Simulation summary

[LAK on r2SCAN geometries] non-crystalline InGaZnO4, O atom (bonded to 3 In and 1 Ga; 2.81 Å from the defect) at an O vacancy holding one H (charge -1; as H on metal; the missing O was bonded to 2 Ga and 1 Zn; nearest metals Ga at 1.9 Å, Zn at 2.5 Å, Ga at 2.9 Å, Ga at 3.1 Å and In at 3.6 Å) (remark: such values missed their lab check; a learned potential made the glass; metals trap two of the electrons, and in HSE06 such forms are almost never as stable as charge +1; includes a lasting rearrangement of the glass): quadrupole coupling C_Q of ¹⁷O = -2.49 MHz